{"formula": "zinc blende Al0.83Sc0.17N with Y on 4.17% of the cation sites", "case": "stress-free, one quasi-random Al38Sc8Y2N48 cell", "xc": "r²SCAN+rVV10", "average AIM (Bader) charge of Al [e]": 2.48, "average AIM (Bader) charge of Sc [e]": 1.86, "average AIM (Bader) charge of Y [e]": 1.95, "average AIM (Bader) charge of N [e]": -2.36}
{"formula": "rearranged fluorine-terminated β-Ga2O3(010) slab (terminal and bridging F) after HF adsorption at 5.8 molecules nm⁻²", "case": "surface unit cell of 1.37 nm²", "xc": "r²SCAN+rVV10", "remark": "a rebuilt layer, which a real surface needn't reach; from a provisional projection", "mean ICOHP for F-Ga pairs where the added F binds to 2 Ga [eV]": -4.59, "mean F-Ga bond order (ICOBI) for added F bonded to 2 Ga": 0.39}